{"formula": "zinc telluride", "sg": "F-43m", "case": "Zn-site Na at a perfect (undissociated) screw dislocation, b = 1/2⟨110⟩, ξ ∥ ⟨110⟩, lowest-energy core among those found, 17.3 Å of line per defect", "xc": "DFT (r2SCAN)", "dNN(Na) at the dislocation core, q = -1 [Å]": 2.94, "Loewdin partial charge of the sodium atom at the dislocation core, for overall defect charge -1 [e]": 0.60, "distance of the lowest-energy site from the dislocation core centre, charge state -1 [Å]": 2.5, "excess Voronoi volume of its most stable site in the clean dislocation core, for charge state -1 [%]": 0.4}